compound	space group	case	method	remark	result
amorphous In-Ga-Zn oxide (In:Ga:Zn = 5:1:3)	-	Zn atom (bonded to 4 O; 2.27 Å from the defect) at an O vacancy holding two H (charge +2; as one H on metal and a hydroxyl; the missing O was bonded to 2 In, 1 Ga and 1 Zn; nearest metals In at 2.2 Å, Zn at 2.2 Å, In at 2.3 Å, Ga at 2.3 Å and In at 3.4 Å)	r²SCAN	not checked against measurements; a learned potential made the glass; without the cell's charged background, about 0.2 eV higher per unit of positive charge; with the core hole its sign may differ	ΔEB(Zn 1s, initial state) with respect to the pristine-film Zn average 0.07 eV; initial-state Zn 1s core-level binding energy shift relative to the same atom in the defect-free structure 0.26 eV
cubic Ni	Fm3̄m, #225	sheared along [110] on (001), cell otherwise free to relax	GGA-PBEsol	past the first instability in PBEsol	deformation energy (17.5% strain in shear) 123.6 meV per atom; deformation energy (21% strain in shear) 165.9 meV per atom; deformation energy (24.5% strain in shear) 208.8 meV per atom; deformation energy (28% strain in shear) 250.4 meV per atom
amorphous In-Ga-O with In:Ga = 2:1	-	22 O atoms (those within 4 Å of the defect) at an O vacancy with one H 4.4 Å away (charge +1; as H on metal; the missing O was bonded to 1 In and 2 Ga; the metals nearest to the vacant site are Ga at 2.1 Å, Ga at 2.5 Å, In at 2.7 Å, In at 3.1 Å and Ga at 3.2 Å)	r²SCAN	not checked against measurements; a learned potential made the glass; without the cell's charged background, about 0.2 eV higher per unit of positive charge	mean O 1s binding energy shift in the initial-state approximation, relative to the same atoms without the defect 0.17 eV
SiH₃Cl* on CsCl-structured RuSi(110), Ru/Si-terminated, precovered with 14.4 Si nm⁻²	-	surface cell area 0.97 nm²	r2SCAN+rVV10//rev-vdW-DF2	the same calculation in rev-vdW-DF2 missed its lab check on clean surfaces	Ead (negative = bound) -0.32 eV
H-terminated Si(001)-(2×1) except at the reaction site	-	reaction B2H6(g) → BH3* + BH3(g) (dissociative adsorption; one BH3 stays on the Si atom) at the two atoms of one dimer (bare Si and bare Ge), 2.36 nm² surface cell	RPBE//r2SCAN+rVV10	r2SCAN+rVV10 missed its lab check on barriers; a lower path may exist; no saddle was found; the path ends above the lowest product, and the step's own rise may be far lower	max(Ej − Ei) over all states i and later states j of the reaction path, including the desorbed state 1.09 eV
CH₂CH₂I on I/Mo(110) at an I precoverage of 5.3 atoms/nm²	-	surface cell area 1.12 nm²	r2SCAN+rVV10//rev-vdW-DF2	the same calculation in rev-vdW-DF2 missed its lab check on clean surfaces; the layer rearranges into a higher form than its reference, and a lower one may exist	formation energy referenced to gas-phase CH₄, HI and H₂ 1.59 eV
isolated Sr atom on substrate-free 1T-HfSe₂ single layer with a cross-layer Se vacancy pair on nearest-neighbour top and bottom sites	-	at its adsorption site	r2SCAN+rVV10	this method missed its lab check	distance from the sheet's mid-plane 2.86 Å
gaseous SiOFBr	-	name: bromofluorooxosilicon	G0W0@ωB97X-D3(BJ)//ωB97X-D3(BJ)	-	ionisation energy of occupied level 1, counted from the highest, degenerate levels grouped 11.6 eV; ionisation energy of occupied level 2, counted from the highest, degenerate levels grouped 12.0 eV; ionisation energy of occupied level 3, counted from the highest, degenerate levels grouped 12.7 eV; ionisation energy of occupied level 4, counted from the highest, degenerate levels grouped 13.0 eV; ionisation energy of occupied level 5, counted from the highest, degenerate levels grouped 13.4 eV; ionisation energy of occupied level 6, counted from the highest, degenerate levels grouped 15.7 eV
antimonselite (Sb₂Se₃)	-	interstitial Cu (Cuᵢ), μi = μi(pure element) for every species	r2SCAN+rVV10 with HSE06 band edges	a lower state may be missing; not checked against measurements	E_form (EF at midgap) 0.18 eV; stable charge state q at midgap EF 1 e
bare (001) face of GaAs with the β-type centered (4×4) reconstruction	-	reaction AsH2C(CH3)3(g) → AsHC(CH3)3* + H* (dissociative adsorption) at the two atoms of one dimer (bare As and bare As), mid-block dimer, 1.28 nm² periodic cell	RPBE//r2SCAN+rVV10	not checked against measurements; other bonds change too	reaction energy relative to the separated reactants 1.40 eV
the reaction Mo((CH3)3CN)2(NH2)* → Mo((CH3)3CN)2* + NH2* on Mo/N-terminated β-Mo2N(001)	-	-	harmonic transition-state theory on RPBE//rev-vdW-DF2	the program warned about an electronic state	base-10 logarithm of the forward reaction rate constant in s⁻¹ at 200 °C 9.2; base-10 logarithm of the forward reaction rate constant in s⁻¹ at 300 °C 10.0; base-10 logarithm of the forward reaction rate constant in s⁻¹ at 400 °C 10.6; log₁₀(k_−1/s⁻¹), reverse step, per site with θ = 1 for each reacting adsorbate, T = 300 °C 7.1
(001)-oriented polar orthorhombic Hf₀.₅Zr₀.₅O₂ (space group Pca2_1) between short-circuited (110)-oriented tungsten electrodes	-	8 cation planes thick, ordered alloy, bcc W strained to fit the film, single domain, polarization counted from cubic fluorite, with Sn in place of all the outermost cations at its top interface, polarized toward the top interface	PBEsol on r2SCAN+rVV10 geometries	the same calculation in HSE06 missed its lab check; an interface reacted	Φn (P pointing away from the interface) 1.54 eV; electron barrier height for polarization directed toward the interface 2.18 eV; Schottky barrier for holes ΦBp (P away from the contact) 2.57 eV; p-type SBH (polarization into the interface) 1.94 eV